When MgCoGa (Imma) is calculated with r2SCAN, the electronic DOS at the Fermi energy is 0.38 per eV per atom.
When V3CP (Pnma, no. 62) is calculated with r2SCAN, the reflectance at a wavelength of 450 nm is 55 %, the reflectance at a wavelength of 550 nm is 57 %, the reflectance at a wavelength of 633 nm is 57 % and the reflectance at a wavelength of 650 nm is 57 %.
We ran r2SCAN on Li4Ho3TmS8 (R-3m, no. 166) and found that its electron eff. mass (ab plane) is 0.48 mₑ and its me*[001] is 0.60 mₑ.
When VPd5P (P4/mmm) is calculated with r2SCAN, the unscreened Drude plasma frequency ħω_p is 3.29 eV, the minimum Drude plasma frequency over polarization directions is 3.19 eV, the opaque-surface solar absorptance α_sol is 42 %, the light transmittance τv of a 10 nm layer is 15 %, the bandwidth of hyperbolic dispersion is 0.00 eV and the avg. Im ε_inter for λ from 800 to 2500 nm is 30.